wurtzite AlN, nearest-neighbor Si(Al)–V(Al) pair, 0 charge state, S = 1, near-C1 symmetry
functional: hybrid DFT (HSE06)
net spin on all the Al atoms: 0.01 electrons
net spin on all the N atoms: 1.99 electrons
net spin on all the Si atoms: 0.00 electrons